Calculated properties

DFT-r2SCAN predicts that the Σ37 (750)[001] symmetric tilt grain boundary in bcc W has a shortest W-W distance of 2.49 Å.